Simulation summary

barium polonide [#225], (110) face, slab thickness = 10.0 Å; HSE06 hybrid DFT; mean NN distance: 3.465 Å; slab thickness between the outermost nuclei: 7.676 Å; shortest interatomic distance: 3.437 Å
CaNiSi3 [#107], (100) face, slab thickness = 4.0 Å; r2SCAN meta-GGA; mean NN distance: 2.441 Å; slab thickness between the outermost nuclei: 2.224 Å; shortest interatomic distance: 2.266 Å
NiCu4, (110) film, about 8 Å thick ({210} on the underlying cubic axes), with Ru for the outermost Cu; DFT (PBEsol); mean NN distance: 2.448 Å; out-of-plane distance between the outermost atoms: 7.037 Å; substituent–host nearest-neighbor distance in the film: 2.420 Å
CaNi2Cu4 [#139], (100) face, slab thickness = 9.3 Å; r2SCAN meta-GGA; mean NN distance: 2.450 Å; slab thickness between the outermost nuclei: 8.548 Å; shortest interatomic distance: 2.361 Å
Ti4CuBi2 [#140], (100) face, slab thickness = 10.5 Å; r2SCAN meta-GGA; mean NN distance: 2.642 Å; slab thickness between the outermost nuclei: 9.252 Å; shortest interatomic distance: 2.411 Å
BaMg2As2 [#139], (100) face, slab thickness = 12.9 Å; HSE06 hybrid DFT; mean NN distance: 2.749 Å; slab thickness between the outermost nuclei: 11.15 Å; shortest interatomic distance: 2.509 Å
BeAg2SnTe4 [#121], (100) face, slab thickness = 15.1 Å; r2SCAN meta-GGA; mean NN distance: 2.604 Å; slab thickness between the outermost nuclei: 15.14 Å; shortest interatomic distance: 2.461 Å
CoPt2Ni [#166], (11-20) face, slab thickness = 5.3 Å; r2SCAN meta-GGA; mean NN distance: 2.506 Å; slab thickness between the outermost nuclei: 3.976 Å; shortest interatomic distance: 2.452 Å